DFT results

B2 RuTi [#221] by PBEsol+DMFT => maximum PM-phase persistent d-shell moment 0.065 μ_B, largest instantaneous d-electron local moment 1.556 μ_B, ratio of the quasiparticle effective mass to the band mass 1.116
Cr2Ni2AgAu3 [Fmmm] by PBEsol+DMFT => maximum PM-phase persistent d-shell moment 4.341 μ_B, largest instantaneous d-electron local moment 4.424 μ_B
WNb2S6 [P-6m2], at 1.5 GPa by PBEsol+DMFT => maximum PM-phase persistent d-shell moment 0.226 μ_B, largest instantaneous d-electron local moment 1.690 μ_B, ratio of the quasiparticle effective mass to the band mass 1.136
CrPbRh2 [#139], +2% biaxial strain in (001), no Poisson relaxation by PBEsol+DMFT => maximum PM-phase persistent d-shell moment 3.918 μ_B, largest instantaneous d-electron local moment 4.079 μ_B
orthorhombic LaO3Ti [#62], +4.5% [010]/[001] shear strain by PBEsol+DMFT => maximum PM-phase persistent d-shell moment 0.451 μ_B, largest instantaneous d-electron local moment 1.352 μ_B, ratio of the quasiparticle effective mass to the band mass 1.855
Co2GaIr2Mn2Si [#115], -0.75% biaxial strain parallel to (001) by PBEsol+DMFT => maximum PM-phase persistent d-shell moment 3.560 μ_B, largest instantaneous d-electron local moment 3.718 μ_B
B2 MnPd [Pm-3m] by PBEsol+DMFT (remark: not the ground state) => maximum PM-phase persistent d-shell moment 3.930 μ_B, largest instantaneous d-electron local moment 4.012 μ_B
Ru2TaZr [#123] by PBEsol+DMFT => maximum PM-phase persistent d-shell moment 0.110 μ_B, largest instantaneous d-electron local moment 1.491 μ_B, ratio of the quasiparticle effective mass to the band mass 1.107